Calculated properties

Compound; Symmetry; Functional; Result
tetragonal NaAlSn2Sb4; I-4, No. 82; r²SCAN; net magnetic moment 0.00 μB per atom
orthorhombic Cs2MnFe3As4; C222, No. 21; r²SCAN; formation energy -0.46 eV per atom